DFT results

* Ni(CO)4* dissociation to Ni(CO)3* and CO* on Al–Ni-terminated NiAl(110) with an adlayer of 12.8 Al atoms nm⁻², simulation cell of 0.94 nm² in the surface plane: optB88-vdW//rev-vdW-DF2 (remark: the same calculation in rev-vdW-DF2 missed its lab check on clean surfaces' barriers; the saddle has no imaginary mode on a rigid slab; the surface itself rearranges; it binds differently on the clean surface) ΔE_a,app (covered − clean), with gas-phase reference states -0.09 eV
* interstitial H in amorphous In-Zn-O with an In/Zn atomic ratio of 1/2, N = 156 atoms, sample 4, E_F − E_CBM = 0, with respect to ½H2: r²SCAN (remark: a learned potential made the glass; the activation energy is too high, to judge by measurements) E_form,min + E_mig (long-range), charge +1 -0.22 eV
* gaseous TiCp(NMe2)3⁺, doublet, cation of: (cyclopentadienyl)tris(dimethylamido)titanium: ωB97X-D3(BJ) Hirshfeld charge on Ti 0.43 e, Hirshfeld charge on the Cp ligand 0.17 e, lowest Hirshfeld charge on a single dimethylamido ligand 0.01 e, most positive Hirshfeld partial charge on a single N(CH3)2 ligand 0.35 e, Hirshfeld atomic spin population of titanium -0.05, Hirshfeld spin population of the cyclopentadienyl (Cp) group 0.07
* amorphous SiO2 with 4.1 OH per nm², 2,2,6,6-tetramethyl-3,5-heptanedione (enol) adsorbed, 1.45 nm² cell, gas at 10 Pa: transition-state theory on rev-vdW-DF2//r2SCAN+rVV10 (remark: not checked against measurements; one patch of a glass that a learned potential made; the slab has a lower form) log10(θ) at adsorption-desorption equilibrium for the intact molecule, 250 °C, reactions ignored -4.3
* HNMe2 adsorbed on TiN(111), with a full layer of NH in the places of the next N, adsorbed as the whole molecule, 1.08 per square nanometre: rev-vdW-DF2 (remark: not checked against measurements; an idealized termination) E_ads (negative for stable adsorption) -0.36 eV
* beta-Si3N4 in P63/m, B on Si's site next to Hf on Si's site, charge -1, C1 but nearly Cs symmetry, local vibrational mode: the highest of 3, in a phonon gap: r²SCAN (remark: its lab check passed, but had no case like this) mode frequency (harmonic) 818 cm⁻¹, harmonic local-mode frequency with boron-10 substituted for the defect's boron-11 atom 827 cm⁻¹
* vacuum-separated ZrO2 (110) slab containing 4 cation planes and constructed from the tetragonal structure (space group P42/nmc), indices based on a 3.6 × 3.6 × 5.2 Å unit cell, bare surfaces, symmetry preserved: PBEsol on r2SCAN+rVV10 geometries (remark: not checked against measurements; keeps its phase only while its symmetry is held) surface energy per unit area (mean of both faces) 2.0 J/m2, excess energy over the monoclinic bulk crystal (space group P21/c) 917.0 meV per cation, absolute vacuum-level difference between the two surfaces 0.00 eV
* *MoO(OH)I2 → *MoO2I2 + *H over Mo(111): harmonic transition-state theory on RPBE//rev-vdW-DF2 (remark: the barrier may be far too high, as the path may not begin at the reactant's lowest pose) log10 of the rate constant of the forward reaction in s⁻¹ at 200 °C -3.9, log10 of the rate constant of the forward reaction in s⁻¹ at 300 °C -1.0, log10 of the rate constant of the forward reaction in s⁻¹ at 400 °C 1.0
* amorphous 2:3:1 indium-gallium-zinc oxide, O atom (bonded to 2 In and 1 Ga; 3.86 Å from the defect) at an O vacancy (charge 0; the missing O was bonded to 2 In, 1 Ga and 1 Zn; nearest metals Ga at 1.6 Å, In at 1.7 Å, Zn at 2.1 Å, In at 2.5 Å and In at 3.5 Å): LAK on r2SCAN geometries (remark: such values missed their lab check; a learned potential made the glass) ¹⁷O quadrupole coupling constant (C_Q) 4.80 MHz
* PtAl intermetallic in No. 198, isolated 0.24 nm thick (100) slab, slab of 2 atomic layers ending in Al/Pt on each side, both truncated 0.92 Å above the next Al/Pt plane, 300 K, current flow along the in-plane <100> axis of lower conductance: r²SCAN (remark: not checked against measurements) ballistic conductance per width G/W at -0.2 eV relative to the Fermi level 4.04 G₀/nm, ballistic conductance per width G/W at -0.1 eV relative to the Fermi level 4.14 G₀/nm, ballistic conductance per width G/W at +0.1 eV relative to the Fermi level 3.46 G₀/nm, ballistic conductance per width G/W at +0.2 eV relative to the Fermi level 3.34 G₀/nm
* (Sc, F) co-substituted perovskite SrTiO3 (1 Sc on Ti sites and 1 F on O sites per 8 formula units), most stable configuration found, cell and ions fully relaxed, Cm symmetry: r2SCAN+rVV10 (remark: not checked against measurements) max. O displacement from ideal site 0.36 angstrom, max. F displacement from ideal site 0.36 angstrom
* crystalline InGaZnO4 (R3m) at a substitutional Y doping level of 3.1×10²¹/cm³ (Ga-site fraction 25%), layered Ga/Zn ordering, periodically repeated neutral impurities, r2SCAN lattice of the pure host crystal, spin-orbit coupling not included: TASK on r2SCAN geometries (remark: the same calculation in HSE06 missed its lab check) calculated doping-induced band gap change between the host-like band edges 0.200 eV